Q: What does GLLB-SC give for a sheet of WMoSSe3 in Cm (1 layer)?
A: The hole mass (harmonic mean over directions) is 0.503 m_e.

Q: What does PBE+D4 give for the (11-20) face of GaBNP in R3m (8.0 Å thin film)?
A: The ionization potential is 5.17 eV.

Q: What does PET-OMat-S (machine-learned potential) give for neutral V_{S} in CdHgSSe in R3m (-3% biaxial strain in the (0001) plane of the ordered structure, 28-atom supercell, referenced to the pure elements)?
A: The formation energy is 1.02 eV.

Q: What does rSCAN give for Co4NiCu in Cm?
A: The net magnetic moment is 1.30 μB per atom.

Q: What does PBEsol give for the (100) surface of ZrTiSi2 in Pmn21 (7.4 Å film)?
A: The work function is 3.78 eV.

Task: estimate the LDA result for an atomically thin sheet of SnPtS4 in C2/m (2L).
Answer: ionization potential 6.20 eV

Task: estimate the MACE-MPA-0 (machine-learned potential) result for the (100) face of Cu2NiSn in Pmmn (6.4 Å thin film).
Answer: surface energy 0.92 J/m²

Q: What does r²SCAN give for the (010) surface of Na3Ag2Cl5 in Immm (8.3 Å film)?
A: The ionization potential is 5.52 eV.

Q: What does SCAN give for Na3LiV4O12 in C2 (remark: doubtful: it includes the strain energy of another functional's geometry)?
A: The energy of mixing from NaVO3 and LiVO3 in the C2/c structure is -0.002 meV/atom.

Task: estimate the SCAN result for CdZn3S3Se in R3m (remark: doubtful: it includes the strain energy of another functional's geometry).
Answer: formation energy -0.85 eV per atom

Q: What does r²SCAN give for ThCoSn in P-62m?
A: The volume is 21.0 Å³ per atom.

Q: What does LDA give for Mo3Ru3Co in R3m?
A: The density of states within about 0.2 eV of the Fermi level is 1.184 states/eV per atom, the spin polarisation near the Fermi level is -8.59 % and the largest spin moment on one atom is 0.562 μB.

Task: estimate the PBE result for the (0001) face of omega-Ti (4.7 Å thin film).
Answer: surface energy 2.51 J/m²
In the lab, Ti (phase not stated) shows a mean surface energy of 1.69 J/m² (at the melting point).

Task: estimate the HSE06@PBE result for the (111) face of Li2O in Fm-3m (10.7 Å thin film).
Answer: electron affinity 0.90 eV

Task: estimate the PBEsol result for As substituting for Ge in GeSi4C in P3m1 (1 in 4).
Answer: density of states within about 0.4 eV of the Fermi level 0.142 states/eV per atom

Task: estimate the MACE-MPA-0 (machine-learned potential) result for B-Ta2O5.
Answer: formation energy -3.02 eV per atom
In experiments on Ta2O5 (phase not stated), the formation enthalpy is -489 kcal/mol (298 K).

Q: What does HSE06@PBE give for an atomically thin sheet of BiSbSeTe2 in C2/m (2L)?
A: The ionization potential is 5.00 eV.

Task: estimate the PBEsol result for neutral F_{i} in Si4CGe3 in Amm2 (periodic cell with 32 atoms).
Answer: largest shift of a host atom 0.965 Å

Q: What does r²SCAN give for neutral Ti_{Ag} in Ti2Ag in I4/mmm ((001) biaxial strain ε = +2%, 27-atom cell, Ti-rich limit) (remark: doubtful: it includes the strain energy of another functional's geometry)?
A: The formation energy is 0.70 eV.

Task: estimate the r²SCAN result for ScNbSi2 in Pmc21.
Answer: formation energy -0.77 eV per atom

Q: What does HSE06 give for neutral V_{O} (next to 3 Hf and 1 Zr) in Hf2ZrTiO8 in Pm (periodic cell with 24 atoms)?
A: The calculated widest gap near the Fermi level is 2.946 eV and the calculated gap between filled and empty levels is 1.286 eV.

Task: estimate the HSE06 result for an atomically thin sheet of Bi3SbTe6 (remark: doubtful).
Answer: ionization potential 5.60 eV

Task: estimate the r²SCAN result for P_{N} (site 2 of 4) in Nb4WCN4 in P3m1 (1-in-16 replacement) (remark: doubtful: it includes the strain energy of another functional's geometry).
Answer: substitution energy 3.01 eV

Task: estimate the revPBE+D3(BJ) result for an atomically thin sheet of Sb2Te3 in R-3m (3L).
Answer: electron affinity 3.46 eV

Q: What does PBE give for the (001) face of CoNi2Si6 in Immm (11.4 Å thin film)?
A: The density of states within about 0.2 eV of the Fermi level is 0.214 states/eV per atom.

Task: estimate the PET-MAD-S 1.6 (machine-learned potential) result for TiMo3N2 in Imm2.
Answer: bulk modulus 254 GPa

Q: What does PBE give for InGa2Al2As5 in Cm?
A: The mean electron effective mass is 0.04 electron masses.

Q: What does PBEsol give for SnGe3Te4 in R3m?
A: The volume is 27.7 Å³ per atom.

Q: What does revPBE+D3(BJ) give for Se2S in C2?
A: The mean electron effective mass is 0.17 electron masses.

Task: estimate the AM05 result for Ca3AuN in Pm-3m.
Answer: density of states within about 0.4 eV of the Fermi level 0.507 states/eV per atom

Q: What does r²SCAN give for YLuTa2O8 in P2 (remark: doubtful: it includes the strain energy of another functional's geometry)?
A: The formation energy is -3.55 eV per atom.

Q: What does LDA give for a sheet of VSnSe2S2?
A: The largest spin moment on one atom is 0.002 μB.